DFT results

formula & case & theory & remark & result \\
\hline
hydroxylated α-Al2O3(0001), with 15.3 bridging OH per nm² & Cl atom (in Cl3Ti; bonded to Ti; accepting an H bond from O; Cl-Ti 2.27 Å; one of 2 alike) of the adsorbed product of the step O-H* + TiCl4 → O-TiCl3* + HCl, coverage 0.73 per nm² & HSE06 ΔSCF on r²SCAN+rVV10 geometries & its lab check passed, but had no case like this; the product may have lower forms & E$_{B}$(Cl 2p3/2) (adsorbate-free surface E$_{vac}$ = 0, calibrated to one experimental line) 202.64 eV \\
α-cristobalite SiO2(101) with 4.9 single silanols per nm² & Cl atom (in Cl3HOW; bonded to W; accepting an H bond from O) of the adsorbed product of the step O-WCl4* + H2O → O-WCl3(OH)* + HCl (earlier: WCl5 binds at O-H and loses Cl as HCl), coverage 0.61 per nm² & HSE06 ΔSCF on r²SCAN+rVV10 geometries & its lab check passed, but had no case like this; the product may have lower forms & E$_{B}$(Cl 2p3/2) (adsorbate-free surface E$_{vac}$ = 0, calibrated to one experimental line) 204.41 eV \\
Ir(111), with a quarter layer of O in fcc hollows (2×2) & Cl atom (bonded to Cl) of intact adsorbed Cl2, coverage 0.98 per nm² & RPBE ΔSCF on r²SCAN+rVV10 geometries & at best metastable, as a reacted form is lower & Cl 2p3/2 binding energy (referenced to the Fermi level, calibrated to one measured line) 196.12 eV \\
Si(100)-(2×1), with one F on each dimer atom & Cl atom (in AlCl2; bonded to Al; Cl-Al 2.13 Å) of reacted AlCl3 (split into AlCl2F (with F from the slab, on F) and Cl (on Si)), coverage 0.85 per nm² & PBEsol ΔSCF on r²SCAN+rVV10 geometries & its lab check passed, but had no case like this; other products may be lower & E$_{B}$(Cl 2p3/2) (adsorbate-free surface E$_{vac}$ = 0, calibrated to one experimental line) 204.85 eV \\
bare Ru(0001) & Cl atom (bonded to 3 Ru of the surface; one of 3 alike) of the adsorbed product of the step TiCl2* → TiCl* + Cl* (earlier: TiCl4 dissociates at its bond to Cl, then the fragment gives Cl to the face), coverage 0.99 per nm² & r²SCAN ΔSCF on r²SCAN+rVV10 geometries & its lab check passed, but had no case like this; the product may have lower forms & Cl 2p3/2 binding energy (referenced to the Fermi level, calibrated to one measured line) 198.86 eV \\
bare monoclinic HfO2(-111) & Cl atom (in Cl2Hf; bonded to Hf, and to Hf of the surface) of the adsorbed product of the step HfCl3* → HfCl2* + Cl* (earlier: HfCl4 dissociates at its bond to Cl), coverage 0.76 per nm² & r²SCAN ΔSCF on r²SCAN+rVV10 geometries & its lab check passed, but had no case like this; the product may have lower forms & E$_{B}$(Cl 2p3/2) (adsorbate-free surface E$_{vac}$ = 0, calibrated to one experimental line) 203.76 eV \\